fluorinated bixbyite In2O3(111), with 3.4 F per nm², reaction In* + 3 F* + THF(g) → In vacancy + InF3(THF)(g) at a top In atom (originally bonded to 3 O and 3 F), 1.78 nm² cell / ωB97M-V//r²SCAN+rVV10 (remark: not checked against measurements) / total reaction energy per atom removed 5.30 eV
SnF₄(001) surface, reaction Sn* + 4 F* + THF(g) → Sn vacancy + SnF4(THF)(g) at a top Sn atom (originally bonded to 6 F), 1.65 nm² supercell / HSE06-D3(BJ)//r²SCAN+rVV10 (remark: not checked against measurements) / total reaction energy per atom removed 3.04 eV
clean (0001) facet of α-Al₂O₃, reaction Al* + 3 HCl(g) + 2 THF(g) → Al vacancy holding 3 H + AlCl3(THF)2(g) at a top Al atom (originally bonded to 3 O), 1.37 nm² supercell / r²SCAN+rVV10 (remark: not checked against measurements) / total reaction energy per atom removed -3.78 eV
hexacoordinate site on the (100) face of ScF₃, reaction Sc* + 3 F* + 2 HNMe2(g) → Sc vacancy + ScF(NMe2)2(g) + 2 HF(g) at a top Sc atom (originally bonded to 6 F), 1.62 nm² supercell / RPBE//r²SCAN+rVV10 (remark: r2SCAN+rVV10 missed its lab check on which materials etch; includes a rearrangement of the surface; the vacancy's form may be peculiar to r2SCAN+rVV10) / total reaction energy per atom removed 6.86 eV